Simulation summary

Task: estimate the r²SCAN+rVV10 result for the short-circuited RuO2(100)/Pca2_1-ZrO2(001)/RuO2(100) heterostructure with each electrode terminated by its O plane (8 cation planes thick, rutile RuO2 strained to fit the film, abrupt single-domain model, polarization counted from cubic fluorite, polarized from bottom to top, with one O moved from the film's outermost layer into the electrode at the top interface, one per 80 Å², neutral cell, planes counted from the interface that the polarization points away from) (remark: not checked against measurements; an electrode reconstructed; the film's middle turned into the tetragonal phase).
Answer: DOS at the Fermi level in cation layer 1 0.034 per eV per cation, DOS at the Fermi level in cation layer 2 0.0017 per eV per cation, DOS at the Fermi level in cation layer 3 0.00015 per eV per cation, DOS at the Fermi level in cation layer 4 1.6e-05 per eV per cation, DOS at the Fermi level in cation layer 5 1.5e-05 per eV per cation and DOS at the Fermi level in cation layer 6 0.00016 per eV per cation

Task: estimate the LDA result for perovskite CaTiO3 with 1 La and 1 K co-substituted on the Ca site in 8 formula units (lowest arrangement found, stress-free, space group R3, pseudocubic axes a ≤ b ≤ c) (remark: not checked against measurements; the perovskite cell's tilts and polarity may come from its cation order; includes local shifts around the defects).
Answer: average Ti polar off-centering along a 0.073 Å, site-averaged Ti polar displacement δb 0.073 Å and mean Ti polar displacement along the c axis 0.073 Å

Task: estimate the HSE06 result for F on O's site next to Sr on Hf's site in HfZrO4 (Pc) (polar orthorhombic phase, Hf and Zr in alternate (001) planes, charge 0, spin 1/2, on the O site with 2 Hf and 1 Zr at a mean 2.11 Å, about C1 symmetry, nucleus: O with 2 Hf at 2.05 to 2.13 Å and 1 Zr at 2.17 Å, 2.71 Å from the atom with the most spin) (remark: this charge is never the stable one; the defect's images may have set the spin's place).
Answer: p-projected spin magnetization within the atom's PAW sphere 0.026 electrons

Q: What does HSE06 give for yttrium replacing zirconium neighboring scandium replacing zirconium in monoclinic ZrO2 (P21/c, no. 14) (charge -1, spin 1/2, about C1 symmetry, nucleus: O with 3 Zr at 2.06 to 2.18 Å, 2.68 Å from the atom with the most spin) (remark: this charge is never the stable one)?
A: The p-projected spin magnetization within the atom's PAW sphere is 0.048 electrons.

Task: estimate the r²SCAN+rVV10 result for the (11-20) surface of wurtzite (P63mc) GaN (clean surface, most stable termination considered) (remark: not checked against measurements).
Answer: surface energy per unit area 2.19 J m⁻²

Q: What does G0W0@ωB97X-D3(BJ)//ωB97X-D3(BJ) give for gaseous Pt(acac) (name: (acetylacetonato)platinum) (remark: not checked against measurements)?
A: The binding energy of the occupied level numbered 13 from the HOMO, degenerate sets counted once is 11.7 eV, the binding energy of the occupied level numbered 14 from the HOMO, degenerate sets counted once is 12.8 eV, the binding energy of the occupied level numbered 15 from the HOMO, degenerate sets counted once is 13.2 eV, the binding energy of the occupied level numbered 16 from the HOMO, degenerate sets counted once is 13.9 eV, the binding energy of the occupied level numbered 17 from the HOMO, degenerate sets counted once is 14.0 eV and the binding energy of the occupied level numbered 18 from the HOMO, degenerate sets counted once is 14.4 eV.

Task: estimate the r2SCAN result for an O atom (bonded to 3 In; 3.37 Å from the defect) at an O vacancy (charge 0; the missing O was bonded to 3 In; nearest metals In at 1.7 Å, In at 2.3 Å, In at 2.5 Å, In at 3.0 Å and In at 3.2 Å) in amorphous indium-zinc oxide (2:1 In:Zn) (remark: not checked against measurements; a learned potential made the glass; the structure isn't a minimum in HSE06; with the core hole its sign may differ).
Answer: initial-state O 1s core-level shift (CLS) from the mean O binding energy in the defect-free film 0.14 eV and initial-state O 1s core-level shift (CLS) from the same atom's binding energy in the pristine structure -0.09 eV

Task: estimate the r2SCAN result for a near-interface Ga vacancy, Al2O3 on As-terminated (001) In0.5Ga0.5As (d = 2.4 Å from interface 1 on the In0.5Ga0.5As side, upper In0.5Ga0.5As (001) face with As termination contacting Al2O3, 4×As coordination) (remark: one site in one model; one charge is only metastable; includes a wider rearrangement of the stack; the carrier is trapped on other atoms nearby; not converged with the cell's size; the same calculation in HSE06 missed its lab check).
Answer: Et − Ev (-1/-2), In0.5Ga0.5As 0.65 eV and Et − Ev (-2/-3), In0.5Ga0.5As 0.40 eV